First-principles data

compound & symmetry & functional & result \\
\hline
CsCoFeO4 & Cm & HSE06 hybrid DFT & calculated lowest direct bandgap 2.90 eV; ρ$_{calc}$ 3.72 g/cm³; decomposition energy (negative if stable) 53 meV atom⁻¹ \\
CuBe$_{2}$P$_{2}$N$_{5}$ & C2 & HSE06 hybrid DFT & calculated lowest direct bandgap 3.68 eV \\
CaAlF5 & Cmcm & HSE06 hybrid DFT & calculated lowest direct bandgap 8.79 eV \\
MgTcO$_{3}$ & R3c & r2SCAN meta-GGA & calculated lowest direct bandgap 1.73 eV \\
Sr$_{3}$O$_{2}$(SO$_{4}$) & P$\bar{1}$ & r2SCAN meta-GGA & calculated lowest direct bandgap 3.51 eV \\
Cu$_{8}$Cr$_{4}$Ge$_{7}$O$_{24}$ & P2/m & HSE06 hybrid DFT & calculated lowest direct bandgap 1.91 eV; ρ$_{calc}$ 5.97 g/cm³; decomposition energy (negative if stable) 81 meV atom⁻¹ \\
monoclinic HfSbPS₆ & P2₁/c, #14 & r2SCAN+rVV10 & calculated lowest direct bandgap 2.26 eV \\
MnCr$_{2}$O$_{8}$ & P$\bar{3}$ & r2SCAN+U+rVV10 & calculated lowest direct bandgap 1.81 eV \\
(ClO$_{2}$F)(ClOF$_{3}$) & Pnma & HSE06 hybrid DFT & calculated lowest direct bandgap 5.09 eV \\
K$_{2}$P$_{7}$I$_{11}$ & P1 & HSE06 hybrid DFT & calculated lowest direct bandgap 2.49 eV; calculated band gap including spin-orbit coupling 2.30 eV \\
Li$_{2}$Ag$_{2}$MgBeSi$_{2}$S$_{8}$ & P1 & r2SCANh & calculated lowest direct bandgap 4.22 eV; ρ$_{calc}$ 3.01 g/cm³ \\
low-temperature orthorhombic La$_{2}$NiO$_{4}$ & - & r2SCAN+U & calculated lowest direct bandgap 3.05 eV \\